Calculated properties

the reaction Ta(CH3)(NH2)Cl2* → Ta(CH3)Cl2* + NH2* on N-terminated ε-TaN(10-11) by RPBE//rev-vdW-DF2 → activation barrier relative to the adsorbed reactant 0.66 eV
reaction tmeda* → CH3N(CH3)CH2CHN(CH3)CH3* + H* on Al-terminated NiAl(100), tmeda: tetramethylethylenediamine by optB88-vdW//rev-vdW-DF2 (remark: the same calculation in rev-vdW-DF2 missed its lab check) → activation barrier relative to the adsorbed reactant 1.30 eV, apparent activation barrier, referenced to the gas-phase reactant -0.52 eV
reaction IrO(Cp)* → Ir(Cp)* + O* on Ir(100) by r2SCAN+rVV10//rev-vdW-DF2 (remark: the same calculation in rev-vdW-DF2 missed its lab check; an adsorbate's ring lies on the surface, and has nearly left its metal) → activation barrier relative to the adsorbed reactant 0.53 eV
cleavage of the N,N'-dimethylacetamidinate ligand from CoO(Me-amd) adsorbed on Co(0001) (both fragments remaining adsorbed), Me-amd: N,N'-dimethylacetamidinate by r2SCAN+rVV10//rev-vdW-DF2 (remark: the same calculation in rev-vdW-DF2 missed its lab check; the saddle has no imaginary mode on a rigid slab) → activation barrier relative to the adsorbed reactant 0.90 eV
the reaction Si2Cl6* → 2 SiCl3* on Si-terminated NbSi2(10-12) precovered with 5.2 I per nm², 1.53 nm² cell by RPBE//rev-vdW-DF2 (remark: only an estimate, as no saddle converged; the reactant is unbound in this method, so this means little) → activation barrier relative to the adsorbed reactant 2.40 eV
reaction Ru(cyclo[CH2CHCHCHCHCH])(PhEt)* → Ru(PhEt)* + cyclo[CH2CHCHCHCHCH]* on Ru(10-11), PhEt: ethylbenzene by optB88-vdW//rev-vdW-DF2 (remark: the same calculation in rev-vdW-DF2 missed its lab check; an adsorbate's ring lies on the surface, and has nearly left its metal; the saddle is mainly another motion than the bond's breaking) → activation barrier relative to the adsorbed reactant 0.29 eV
the reaction CHNH* → CH* + NH* on Sc/Si-terminated ScSi(010) (axes c < a < b) by r2SCAN+rVV10//rev-vdW-DF2 (remark: the same calculation in rev-vdW-DF2 missed its lab check) → activation barrier relative to the adsorbed reactant 1.25 eV
ALD surface step Al(CH3CH(CH2)CH3)Cl2* → AlCl2* + CH3CH(CH2)CH3* on the Al/Ru-terminated RuAl(110) slab by optB88-vdW//rev-vdW-DF2 (remark: the same calculation in rev-vdW-DF2 missed its lab check) → activation barrier relative to the adsorbed reactant 0.59 eV, apparent activation barrier, referenced to the gas-phase reactant -1.99 eV